## atomic Cl adsorbed on Si-terminated TaSi2(10-12) precovered with 6.5 I per nm², 1.53 nm² cell
rev-vdW-DF2 results
remark: the surface itself rearranges; the search may have missed a lower arrangement of the layer
nearest surface Si distance from adsorbate Cl: 2.28 Å
nearest surface Ta distance from adsorbate Cl: 2.62 Å